First-principles data

Compound	Space group	Case	Functional	Remark	Valence band maximum below the vacuum level [eV]
lanthanum yttrium arsenide La5YAs6	No. 12	(010) face, film thickness 12.8 Å	DFT (r2SCAN)	-	3.33
rubidium thallium iodide RbTlI2	No. 160	(11-20) face, film thickness 9.8 Å	DFT (r2SCAN)	-	5.31
antifluorite Mg2Ge	No. 225	(110) face, film thickness 11.2 Å	HISS	-	4.25
HfSn2S3Se3	No. 146	nanosheet, 1-layer-thick film	DFT (LDA)	doubtful	6.25
In3As2Sb	No. 36	(110) face, film thickness 13.0 Å	DFT (r2SCAN)	-	5.04
Cs2TeCl4I2	I4/mmm	(101) surface, 6.3 Å film	optPBE-vdW	-	6.03
ordered Mg0.5Cd0.5Te	No. 26	(110) face, film thickness 15.8 Å	r2SCAN+D4	-	5.82
PbF3	-	(001) film, about 9 Å thick, with Br for the outermost F	HISS	-	8.60